DFT results

DFT-r2SCAN run on ZrWRe (space group Imma, no. 74) finished: magnetization M = 0.0 μ_B/atom
r²SCAN+rVV10 run on Li5Sr2Al5 (space group P-6m2, no. 187) finished: magnetization M = 0.0 μ_B/atom
r²SCAN+rVV10 run on InNbS2 (space group P-6m2, no. 187) finished: magnetization M = 0.0 μ_B/atom
DFT-r2SCAN run on Pr2Cu7Al3 (space group P2/m, no. 10) (remark: 4f moments left out) finished: magnetization M = 0.0 μ_B/atom
DFT-r2SCAN run on Ag6In (space group R-3) finished: magnetization M = 0.0 μ_B/atom
DFT-r2SCAN run on Ag3Cd2 (space group Fdd2, no. 43) finished: magnetization M = 0.0 μ_B/atom
r²SCAN+rVV10 run on ZrTe4 (space group P4/mcc, no. 124) finished: magnetization M = 0.0 μ_B/atom
PBE0 run on NaErF4 (space group I41/amd) (remark: 4f moments left out) finished: magnetization M = 0.0 μ_B/atom
DFT-r2SCAN run on Tl2CdSnTe4 (space group I-42m, no. 121) finished: magnetization M = 0.0 μ_B/atom
DFT-r2SCAN run on Y5Sb4S (space group I4/m, no. 87) finished: magnetization M = 0.0 μ_B/atom
r²SCAN+U run on Ag2CuMnO4 (space group C2/m, no. 12) (remark: the magnetic order is undecided) finished: magnetization M = 0.0 μ_B/atom
DFT-r2SCAN run on Ag2MgSiSe3S (space group Pc, no. 7) finished: magnetization M = 0.0 μ_B/atom
DFT-r2SCAN run on C14 YRu2 finished: magnetization M = 0.0 μ_B/atom
DFT-r2SCAN run on orthorhombic BaSi2 (space group Pnma) finished: magnetization M = 0.0 μ_B/atom
DFT-r2SCAN run on VMo2C2 (space group R-3m, no. 166) finished: magnetization M = 0.0 μ_B/atom
DFT-r2SCAN run on VCoGe (space group F-43m) finished: magnetization M = 0.0 μ_B/atom
DFT-r2SCAN run on ZrNbFe4 (space group F-43m) finished: magnetization M = 1.3 μ_B/atom
r²SCAN+rVV10 run on NaCd2InTe4 (space group I-4, no. 82) finished: magnetization M = 0.0 μ_B/atom
r²SCAN+rVV10 run on Th5As4Te (space group R-3m, no. 166) finished: magnetization M = 0.0 μ_B/atom
r²SCAN+rVV10 run on Li2HgPb (space group F-43m, no. 216) finished: magnetization M = 0.0 μ_B/atom
DFT-r2SCAN run on BaPd2Ga (space group Pmmn) finished: magnetization M = 0.0 μ_B/atom
DFT-r2SCAN run on Na2MgIn (space group F-43m, no. 216) finished: magnetization M = 0.0 μ_B/atom
DFT-HSE06 run on Ca4SeS3 (space group Pm-3m) finished: magnetization M = 0.0 μ_B/atom
DFT-HSE06 run on Ca3Al2Si3O12 (space group Ia-3d) finished: magnetization M = 0.0 μ_B/atom